[r²SCAN] beta1-Cu3Al [Fm-3m, no. 225], Ru_Al center, 1 in 8: substitution energy = 2.01 eV
[MACE-MPA-0 (machine-learned potential)] orthorhombic HfZr2TiN2 [Amm2, no. 38]: formation energy = -1.25 eV/atom
[r²SCAN] triclinic RbAg3Te2 [P-1, no. 2], Co_Ag center (next to 7 Ag and 3 Te), 1 in 18: theoretical widest gap near the Fermi level = 0.690 eV, theoretical gap between filled and empty levels = 0.690 eV
[SG4] tetragonal Pd7In(100) surface [I4/mmm, no. 139], 9.8 Å film: density of states within about 0.2 eV of the Fermi level = 1.352 states/eV per atom
[r2SCAN+SOC] monoclinic Ta5WCN5 [Pm, no. 6], Vac_N^0 center (site 1 of 5), 24-atom cell, from the pure elements (remark: doubtful: it includes the strain energy of another functional's geometry): formation energy = 3.29 eV
[HSE06] cubic Cs2PoI6(111) surface [Fm-3m, no. 225], 20.3 Å film: mean distance to the nearest neighbour = 3.251 Å, distance between the film's outermost nuclei = 17.38 Å, shortest distance between two atoms = 2.978 Å
[PET-OMat-S (machine-learned potential)] hexagonal plutonium trichloride(0001) surface [P63/m, no. 176], 6.2 Å film: surface energy = 0.30 J/m2
[rVV10] HfSbS4 [C2/m]: formation energy = -0.95 eV/atom
[AM05] rhombohedral MgHf3N [R-3m, no. 166]: density of states within about 0.4 eV of the Fermi level = 0.514 states/eV per atom
[r²SCAN] CaPd6Bi [P4/mmm], Eu substituting for Ca, 1 in 4 (remark: doubtful: it includes the strain energy of another functional's geometry): substitution energy = -0.19 eV
[Stillinger-Weber (force field)] orthorhombic CdHg3Se2S2 [Cmm2, no. 35]: transverse speed of sound in a polycrystal = 1.830 km/s, elastic Debye temperature = 204.6 K
[vdW-DF-cx] tetragonal ZrTi2V2N5(110) surface [I4/mmm, no. 139], 8.5 Å film: theoretical band gap = 0.00 eV
[vdW-DF2] La2RuIrP2O2 [P-4m2], neutral N interstitial, 32-atom cell: density of states within about 0.4 eV of the Fermi level = 0.145 states/eV per atom
[HSE06] Ti2Pt, (100) thin film, about 8 Å thick, with Cu for the outermost Pt: density of states within about 0.2 eV of the Fermi level = 0.744 states/eV per atom
[r²SCAN] tetragonal CaGa2Al2(100) surface [P4/nmm, no. 129], 4.3 Å film: mean distance to the nearest neighbour = 2.681 Å, distance between the film's outermost nuclei = 2.569 Å, shortest distance between two atoms = 2.568 Å
[PBEsol] triclinic Ag5In4 [P-1, no. 2], Vac_Ag^0 center (next to 6 Ag and 6 In), 36-atom cell: density of states within about 0.4 eV of the Fermi level = 0.337 states/eV per atom
[r²SCAN] Mn3Co2Te6 [R-3] (remark: doubtful): bulk modulus = 59 GPa
[HSE06] minium (red lead), P_Pb center (3-fold site), 1 in 12 (remark: doubtful): theoretical widest gap near the Fermi level = 0.786 eV [experiment: Pb3O4 (P42/mbc): band gap 2.1 eV (n-type)]
[HISS] K2HgTe2 [C2/m], (010) surface, 3.5 Å film: electron affinity = 2.28 eV
[PBEsol+D3(BJ)] rhombohedral Ca2LaBiO6(11-20) surface [R-3, no. 148], 6.0 Å film (remark: doubtful: it includes the strain energy of another functional's geometry): surface energy = 1.33 J/m2
[r²SCAN] rhombohedral La3Pt2 [R-3, no. 148], Vac_La^0 center (5-fold site), 30-atom cell (remark: doubtful: a label or description may not fit the structure that was computed): mean outward shift of the defect site's first shell of neighbours = -0.001 Å, largest shift of a host atom = 3.322 Å
[HSE06] Co2GaGe [Fm-3m], (110) surface, 4.0 Å film (remark: doubtful): work function = 4.29 eV
[r2SCANh] orthorhombic Mg2SnGeN4 [Pmn21, no. 31], Pb_Sn center, 1 in 4: theoretical widest gap near the Fermi level = 2.368 eV, theoretical gap between filled and empty levels = 2.368 eV
[TM] rhombohedral In2Ga3Al2P7 [R3m, no. 160], Ge_Al center (site 1 of 2), 16.7% Ge (remark: doubtful): net spin moment of the cell = 0.250 μB, largest spin moment on one atom = 0.039 μB
[HSEsol] rhombohedral Ta5Ti3C8 [R3m, no. 160], Nb_Ta center (site 3 of 5), 6.67% Nb: density of states within about 0.4 eV of the Fermi level = 0.226 states/eV per atom
[r²SCAN] hexagonal Zr4C2SiSn [P-6m2, no. 187]: lattice constant a = 3.351 Å, lattice constant c = 14.11 Å
[r2SCAN+SOC] tetragonal Nb2WSi2(100) surface [P4/mbm, no. 127], 6.6 Å film: electron affinity = 4.35 eV
[HSE06+D3(BJ)] monoclinic CuSe2Cl [P21/c, no. 14], ultrathin sheet, 5 layers: theoretical smallest direct gap = 1.678 eV [experiment: bulk CuSe2Cl (P21/c): optical gap 1.6 eV (single crystal, 298 K, spectral reflectance)]
[rVV10] monoclinic ordered PtSe1.5Te0.5 [Pm, no. 6], Bi_Te center, 1 in 4: density of states within about 0.4 eV of the Fermi level = 0.321 states/eV per atom
[PBEsol] orthorhombic platinum silicide [Pnma, no. 62], Ag_Si center, 1 in 16: substitution energy = 0.73 eV
[r²SCAN] hexagonal EuCdSn(10-10) surface [P63mc, no. 186], 8.5 Å film (remark: doubtful): density of states within about 0.2 eV of the Fermi level = 1.483 states/eV per atom
[r²SCAN] tetragonal CaZn2Sn2(100) surface [I4/mmm, no. 139], 6.7 Å film: mean distance to the nearest neighbour = 2.782 Å, distance between the film's outermost nuclei = 4.916 Å, shortest distance between two atoms = 2.482 Å